Computed values

Compound  Space group  Functional  Result
BaGa2TeO6  C2/c  r²SCAN  ⟨q_Bader⟩(Ba) 1.63 e; ⟨q_Bader⟩(Ga) 1.94 e; ⟨q_Bader⟩(Te) 2.43 e; ⟨q_Bader⟩(O) -1.32 e
Sr6Ca3Ir  Cmcm  r²SCAN  ⟨q_Bader⟩(Sr) 0.78 e; ⟨q_Bader⟩(Ca) -0.55 e; ⟨q_Bader⟩(Ir) -3.02 e
LaIn2Ge2  P-3m1  r²SCAN  ⟨q_Bader⟩(La) 1.50 e; ⟨q_Bader⟩(In) 0.29 e; ⟨q_Bader⟩(Ge) -1.04 e
SrLa2Mn3O9  P-3c1  r²SCAN+U  ⟨q_Bader⟩(Sr) 1.62 e; ⟨q_Bader⟩(La) 2.16 e; ⟨q_Bader⟩(Mn) 1.87 e; ⟨q_Bader⟩(O) -1.28 e
Zr3PtC  Imma  r²SCAN  ⟨q_Bader⟩(Zr) 1.66 e; ⟨q_Bader⟩(Pt) -2.71 e; ⟨q_Bader⟩(C) -2.27 e
C13H12S2  P2_12_12  r²SCAN+rVV10  ⟨q_Bader⟩(C) -0.07 e; ⟨q_Bader⟩(H) 0.06 e; ⟨q_Bader⟩(S) 0.10 e
Y2ZnGa5  I4mm  r²SCAN  ⟨q_Bader⟩(Y) 1.49 e; ⟨q_Bader⟩(Zn) -0.36 e; ⟨q_Bader⟩(Ga) -0.52 e
Y2ScC2  C2/m  r²SCAN  ⟨q_Bader⟩(Y) 1.69 e; ⟨q_Bader⟩(Sc) 1.49 e; ⟨q_Bader⟩(C) -2.33 e
Ca2AcSbO6  Pc  r²SCAN  ⟨q_Bader⟩(Ca) 1.59 e; ⟨q_Bader⟩(Ac) 2.28 e; ⟨q_Bader⟩(Sb) 3.02 e; ⟨q_Bader⟩(O) -1.41 e
NaCu3Ru4O12  Im-3  r²SCAN+U  ⟨q_Bader⟩(Na) 0.90 e; ⟨q_Bader⟩(Cu) 1.22 e; ⟨q_Bader⟩(Ru) 1.92 e; ⟨q_Bader⟩(O) -1.02 e
LaPt2In  P6_3/mmc  r²SCAN  ⟨q_Bader⟩(La) 1.63 e; ⟨q_Bader⟩(Pt) -1.11 e; ⟨q_Bader⟩(In) 0.60 e
Ti2Ir  Cmcm  r²SCAN  ⟨q_Bader⟩(Ti) 0.99 e; ⟨q_Bader⟩(Ir) -1.97 e
C4H12AuN  P4/nmm  r²SCAN+rVV10  ⟨q_Bader⟩(N) -1.06 e; ⟨q_Bader⟩(H) 0.07 e; ⟨q_Bader⟩(Au) -0.69 e; ⟨q_Bader⟩(C) 0.21 e
Hg2SIBr  C2/m  r²SCAN+rVV10  ⟨q_Bader⟩(Hg) 0.58 e; ⟨q_Bader⟩(S) -0.44 e; ⟨q_Bader⟩(I) -0.34 e; ⟨q_Bader⟩(Br) -0.38 e
C8H2I3NO4Pb  P3_1  r²SCAN+rVV10  ⟨q_Bader⟩(Pb) 1.48 e; ⟨q_Bader⟩(C) 0.44 e; ⟨q_Bader⟩(O) -1.26 e; ⟨q_Bader⟩(N) -1.25 e; ⟨q_Bader⟩(H) 0.44 e; ⟨q_Bader⟩(I) 0.14 e
CaTi2Rh2  I4/mmm  r²SCAN  ⟨q_Bader⟩(Ca) 1.38 e; ⟨q_Bader⟩(Ti) 1.25 e; ⟨q_Bader⟩(Rh) -1.94 e